rev-vdW-DF2 predicts that the surface step Ru(C2H5)* + H* → Ru* + C2H6* on the Ru(10-11) surface (remark: the saddle is only one stage's, and another may be higher; DFT didn't follow the whole path) has a transition-state Ru–C bond length for the bond being broken of 2.13 angstrom, a r(C···H) of the newly forming bond in the transition structure of 1.57 angstrom, a magnitude of the TS imaginary frequency with the slab atoms held fixed of 836 cm^-1, a total net Bader charge of the adsorbed species in the TS geometry of 0.04 e and a zero-point energy contribution to the forward activation barrier of -0.01 eV.